Simulation summary

compound, system, theory, remark, "layer-averaged cation Bader charge (cation layer 1 from the surface, mean of top and bottom) [e]", "layer-averaged cation Bader charge (cation layer 2 from the surface, mean of top and bottom) [e]"
isolated slab with 3 metal-atom layers built from bulk Fm-3m HfO₂ in the (111) orientation, "adsorbates: none, symmetry: constrained", r2SCAN+rVV10, not checked against measurements; keeps its phase only while its symmetry is held, 2.69, 2.70